Computed values

Within r²SCAN, YPtZn4 (space group Cmcm, No. 63) is found to have a reflectivity for light of wavelength 450 nm of 57 %, a reflectivity for light of wavelength 550 nm of 69 %, a reflectivity for light of wavelength 633 nm of 73 % and a reflectivity for light of wavelength 650 nm of 74 %.
Within r²SCAN, Ni6AlGe (space group P4/mmm) is found to have a reflectivity for light of wavelength 450 nm of 61 %, a reflectivity for light of wavelength 550 nm of 67 %, a reflectivity for light of wavelength 633 nm of 69 % and a reflectivity for light of wavelength 650 nm of 69 %.
Zr3TaN4 (space group R-3m) was studied in r²SCAN, where its reflectivity for light of wavelength 450 nm equals 82 %, its reflectivity for light of wavelength 550 nm equals 90 %, its reflectivity for light of wavelength 633 nm equals 93 % and its reflectivity for light of wavelength 650 nm equals 93 %.
Ba2Au3In4Ge (space group P-4m2) was studied in r²SCAN, where its reflectivity for light of wavelength 450 nm equals 52 %, its reflectivity for light of wavelength 550 nm equals 57 %, its reflectivity for light of wavelength 633 nm equals 62 % and its reflectivity for light of wavelength 650 nm equals 62 %.
Within r²SCAN, Zr3Ga (space group Pm-3n, No. 223) is found to have a reflectivity for light of wavelength 450 nm of 61 %, a reflectivity for light of wavelength 550 nm of 60 %, a reflectivity for light of wavelength 633 nm of 61 % and a reflectivity for light of wavelength 650 nm of 61 %.
Zr6ZnGa (space group P4/mmm, No. 123) was studied in r²SCAN, where its reflectivity for light of wavelength 450 nm equals 54 %, its reflectivity for light of wavelength 550 nm equals 58 %, its reflectivity for light of wavelength 633 nm equals 60 % and its reflectivity for light of wavelength 650 nm equals 60 %.
Ag6Al5 (space group P1, No. 1) was studied in r²SCAN, where its reflectivity for light of wavelength 450 nm equals 70 %, its reflectivity for light of wavelength 550 nm equals 75 %, its reflectivity for light of wavelength 633 nm equals 78 % and its reflectivity for light of wavelength 650 nm equals 78 %.
Within r²SCAN, FeCo2RhN (space group P4/mmm) is found to have a reflectivity for light of wavelength 450 nm of 54 %, a reflectivity for light of wavelength 550 nm of 57 %, a reflectivity for light of wavelength 633 nm of 50 % and a reflectivity for light of wavelength 650 nm of 50 %.